| formula | system | functional | remark | result |
|---|---|---|---|---|
| the reaction NH3* → NH2* + H* on Ru(0001) precovered with 1.3 dmbd per nm² | 1.59 nm² cell, dmbd: 2,3-dimethylbutadiene | rev-vdW-DF2 | not checked against measurements | reaction energy for separately adsorbed reactants and products -0.21 eV |
| Mo(110) (clean surface) | reaction C2H5O* + H2O → EtOH + OH* at a full inhibitor layer of ethanol (bound by EtOH → C2H5O* + ½ H2; 5.9 per nm²), 1.54 nm² periodic slab model | optB88-vdW//r2SCAN+rVV10 | r2SCAN+rVV10 missed its lab check on layers' densities and losses; the reference surface relaxed to a lower form | ΔE_rxn (separated reactants → adsorbed products) -0.56 eV; reaction energy to the fully separated products, referenced to the separated reactants 0.31 eV; E(separated products) − E(separated reactants), with the surface annealed 0.13 eV; ΔE_des (gaseous product) 0.87 eV |